When fcc Co(111) on a trigonal La2O3(0001) substrate is calculated with r2SCAN+rVV10, the shortest distance across the interface is 2.16 angstrom and the interface dipole barrier is 2.12 eV.